half-Heusler yttrium palladium bismuthide by a learned potential, on slabs that it relaxed and DFT didn't → mean surface energy γ of the equilibrium morphology (slabs relaxed by ML force field, not by DFT) 1.282 J/m^2, area fraction of the dominant facet family in the Wulff shape (MLIP-relaxed slabs, no DFT relaxation) 47 %, equilibrium morphology flatness from MLFF-optimised slabs without DFT re-optimisation 1, elongation of the equilibrium crystal shape from slabs relaxed with a machine-learned potential rather than DFT 1, Wulff shape sphericity (MLIP-relaxed slabs, no DFT relaxation) 0.95
LiBS2 in I-42d by r2SCAN+rVV10 → calculated bandgap energy 2.72 eV